compound & system & functional & remark & C_Q (e²qQ/h) of ¹⁷O [MHz] \\
\hline
a-InGaZnO$_{4}$ cooled at a rate of 270 × 10¹² K/s & O atom (bonded to 3 Ga at 1.86 to 1.97 Å), undefected host, quenched structure no. 4 & HSE06 on r2SCAN geometries & such values missed their lab check; a learned potential made the glass & 6.44 \\